1. dehydrated amorphous SiO<sub>2</sub> surface exposing strained silicon atoms and bearing 1.4 free OH groups per square nanometer, C atom (bonded to 3 H and C) of intact adsorbed BuPO3H2, areal coverage of 0.69 per square nanometer: PBEsol ΔSCF on r²SCAN+rVV10 geometries (remark: not checked against measurements; one small patch, and a learned potential made the glass; the surface is metastable, as it has a lower form; at best metastable, as a reacted form is lower) core-level C 1s binding-energy shift (relative to C bonded to 3 H and C in gaseous BuPO3H2) 0.16 eV
2. bare Ru(0001) slab, C atom (bonded to 2 O and C) of intact adsorbed tBuCOOH, areal coverage of 0.99 per square nanometer: PBEsol ΔSCF on r²SCAN+rVV10 geometries (remark: not checked against measurements) core-level C 1s binding-energy shift (relative to C bonded to 2 O and C in gaseous tBuCOOH, after adding the adsorbate-free surface's work function) -2.04 eV